{"compound": "Ta4PtC2", "space_group": "Cmcm", "method": "r2SCAN meta-GGA", "average net Bader charge per Ta atom [e]": 1.52, "average net Bader charge per Pt atom [e]": -1.95, "average net Bader charge per C atom [e]": -2.07}
{"compound": "LiGaN4H8", "space_group": "P21/c, #14", "method": "r2SCAN+rVV10", "shear modulus [GPa]": 10.5, "Young modulus [GPa]": 26.7, "Poisson ratio": 0.27, "volumetric mass density [g/cm^3]": 2.01, "bulk modulus of elasticity [GPa]": 18.4, "Ranganathan–Ostoja-Starzewski anisotropy index": 1.2}
{"compound": "ScZrAl2 intermetallic", "space_group": "P4/mmm, #123", "method": "r2SCAN meta-GGA", "number of electrons in occupied 3d states per Sc atom": 1.9, "centre of gravity of the occupied Sc 3d states with respect to the Fermi energy [eV]": -1.59, "number of electrons in occupied 4d states per Zr atom": 3.2, "centre of gravity of the occupied Zr 4d states with respect to the Fermi energy [eV]": -1.83, "number of electrons in occupied 3p states per Al atom": 2.3, "centre of gravity of the occupied Al 3p states with respect to the Fermi energy [eV]": -2.60}
{"compound": "La3CuGeS7", "space_group": "P63", "method": "r2SCAN shifted to the HSE06 gap", "ordinary index no at 589 nm (E ⊥ c)": 2.71, "refractive index along the c axis at 589 nm": 2.62}
{"compound": "MgIn8Ga6 intermetallic", "space_group": "R-3, #148", "method": "r2SCAN meta-GGA", "spectral reflectance R(λ) at 450 nm [%]": 79, "spectral reflectance R(λ) at 550 nm [%]": 80, "spectral reflectance R(λ) at 633 nm [%]": 79, "spectral reflectance R(λ) at 650 nm [%]": 79}
{"compound": "Ba5SrCa2 intermetallic", "space_group": "Pmc21, #26", "method": "r2SCAN meta-GGA", "local magnetic moment on Sr [Bohr magnetons]": -0.06}
{"compound": "CdIrF6 (cadmium iridium fluoride)", "space_group": "R-3, #148", "method": "r2SCAN shifted to the HSE06 gap", "ordinary index no at 589 nm (E ⊥ c)": 1.74, "refractive index along the c axis at 589 nm": 2.00}
{"compound": "Cr2N9H24I3", "space_group": "P63/mmc, #194", "method": "r2SCAN+rVV10", "theoretical bandgap energy [eV]": 3.57}